Q: What does r2SCAN+U give for Ga1 Mn1 O5 Y1 (space group Pbam, orthorhombic)?
A: The highest phonon frequency is 781 cm-1, the mean phonon frequency is 394 cm-1, the Debye temperature of the mean phonon frequency is 756 K, the widest phonon gap is 0 cm-1, the zero point energy is 73.3 meV/atom and the isochoric specific heat at 298 K is 0.498 J/(g K).

Q: What does r2SCAN give for F1 Nb1 O2 (space group Cc, monoclinic)?
A: The highest phonon frequency is 1031 cm-1, the highest longitudinal phonon frequency at gamma is 1031 cm-1, the mean phonon frequency is 341 cm-1, the Debye temperature of the mean phonon frequency is 655 K, the widest phonon gap is 148 cm-1 and the zero point energy is 63.5 meV/atom.

Q: What does r2SCAN+rVV10 give for Mo3 Se8 V1 (space group P-6m2, hexagonal) (remark: may be too low, without LO-TO splitting)?
A: The highest phonon frequency is 360 cm-1.

Task: estimate the r2SCAN+rVV10 result for C1 Li1 N1 S1 (space group Pnma, orthorhombic).
Answer: highest phonon frequency 2136 cm-1, highest longitudinal phonon frequency at gamma 2136 cm-1, mean phonon frequency 454 cm-1, Debye temperature of the mean phonon frequency 871 K, widest phonon gap 1238 cm-1 and zero point energy 84.4 meV/atom